formula, symmetry, measured, method, calculated VBM–CBM gap [eV]
monoclinic tungsten(IV) telluride, "C2/m, #12", "WTe2 (1T', 6-layer polytype): band gap = 0.06 eV (quantum spin Hall monolayer on bilayer graphene/6H-SiC, ARPES)", DFT-HSE06, 0.00